PET-OMat-S (machine-learned potential) gives Sn5GeSi4 [Imm2, #44] a ΔEf of 0.12 eV per atom.
PBE gives Al4Zn3MnTa4 [Amm2, #38] a ΔEf of -0.25 eV per atom.
PET-OMAD-S (machine-learned potential) predicts that Sn2Pb3Si3 [P3m1] has a ΔEf of 0.22 eV per atom.
r2SCAN gives mercury sulfide [P6_3mc, #186] (starting from P63mc structure 1) (remark: doubtful) a ΔEf of -0.19 eV per atom. In the lab, HgS (P3121) shows a formation enthalpy of -58.16 kJ/mol (298 K, red form).
rSCAN gives CrLiTe2 [P-3m1, #164] (remark: doubtful: it includes the strain energy of another functional's geometry) a ΔEf of -0.73 eV per atom.
PET-OMat-S (machine-learned potential) gives Sb5Ga2N7 [R3m, #160] (remark: doubtful: it relaxed to a cell whose proportions differ from the given one's by over 8%) a ΔEf of 0.39 eV per atom.
SevenNet-l3i5 (machine-learned potential) gives SnZrPb2O6 [P4/mmm, #123] a ΔEf of -1.88 eV per atom.
LDA predicts that BiAs3SeTe5 [Cm, #8] (remark: doubtful: it includes the strain energy of another functional's geometry) has a ΔEf of -0.03 eV per atom.
PBE predicts that MgZnO2 [Cm] (remark: doubtful: it includes the strain energy of another functional's geometry) has a ΔEf of -2.01 eV per atom.
PBE+U predicts that VTi4Ba5O15 [Cmmm, #65] has a ΔEf of -3.38 eV per atom.
optB86b-vdW gives an isolated sheet of FeTiCl6 (remark: doubtful: it includes the strain energy of another functional's geometry) a ΔEf of -1.35 eV per atom.
MACE-MPA-0 (machine-learned potential) predicts that NiAl5 [R-3c] has a ΔEf of -0.10 eV per atom.
AM05 predicts that FePd2Pt [Pmmm] (remark: doubtful: it includes the strain energy of another functional's geometry) has a ΔEf of -0.06 eV per atom.
PBE gives Mg2GeZnO4 [P4mm, #99] a ΔEf of -1.83 eV per atom.
SCAN gives hexagonal GST-147 (remark: doubtful: it includes the strain energy of another functional's geometry) a ΔEf of -0.09 eV per atom. As measured, it has a formation enthalpy of -135.32 kJ/mol (layered tetradymite-like, 298 K, silver-saturated, extrapolated from 455-505 K, EMF of galvanic cells).
PBEsol gives Ga2Nb3 [P4/mbm, #127] a ΔEf of -0.40 eV per atom.
r2SCAN predicts that CdZn4O5 [R3m] (remark: doubtful: it includes the strain energy of another functional's geometry) has a ΔEf of -1.52 eV per atom.
PET-OMAD-S (machine-learned potential) predicts that Ge4S2SeTe [Pmmm, #47] has a ΔEf of -0.16 eV per atom.
SevenNet-l3i5 (machine-learned potential) gives CeHgSn [P63mc] a ΔEf of -0.43 eV per atom.
r2SCAN+D3(BJ) predicts that BiPF10 [P-1, #2] (remark: doubtful: it includes the strain energy of another functional's geometry) has a ΔEf of -2.28 eV per atom.
PBEsol gives NbLi2Se2 [Fmm2, #42] a ΔEf of -0.65 eV per atom.
PBE gives MnZnSr2As3 [C2/m, #12] a ΔEf of -0.73 eV per atom.
r2SCAN+rVV10 predicts that MoWS3Se [P3m1, #156] (remark: doubtful: it includes the strain energy of another functional's geometry) has a ΔEf of -0.91 eV per atom.
PET-OMAD-S (machine-learned potential) predicts that HfGeSi4N8 [R3m, #160] has a ΔEf of -0.94 eV per atom.